Task: estimate the DFT-HSE06 result for Al-site Ga near the a-Al₂O₃/a-In₃GaZn₂O₈ interface (distance to interface 2 = 0.6 Å, in a-Al₂O₃, O coordination number 5) (remark: one site in one model).
Answer: total spin magnetic moment (q = 0) 0.00 μB, shortest bond length of the Ga atom, to O, charge state 0 1.883 Å and IAO charge of the Ga atom, charge state 0 1.11 e

Q: What does LAK on r2SCAN geometries give for a Ga atom (bonded to 5 O; 2.76 Å from the defect) at interstitial H (charge -1; as a hydroxyl; nearest metals Ga at 2.6 Å, Ga at 2.6 Å, Ga at 2.7 Å, Ga at 2.8 Å and Ga at 3.0 Å) in non-crystalline In-Ga oxide of metal composition In:Ga = 1:5 (remark: such values missed their lab check; a learned potential made the glass; metals trap two of the electrons, and in HSE06 such forms are almost never as stable as charge +1; includes a lasting rearrangement of the glass)?
A: The C_Q(⁷¹Ga) is -16.4 MHz.

Q: What does RPBE on r2SCAN geometries give for Si migration by the vacancy mechanism in IrAl [Pm-3m] (on Ir's site, paired with a vacancy of Ir) (remark: not checked against measurements)?
A: The solute–vacancy binding enthalpy at 0 K (positive when the pair is bound) is 0.06 eV.

Q: What does PBE0-D3(BJ)//ωB97X-D3(BJ) give for the gas-phase protolysis of the Rh–Cp bond in Rh(CH2CHCHCH2)Cp by CH₃OH, giving Rh(CH₂CHCHCH₂)(CH₃O) + CpH (remark: the same calculation in ωB97M-V missed its lab check on transition metals' reaction enthalpies)?
A: The 298 K reaction enthalpy is 176.8 kJ mol⁻¹.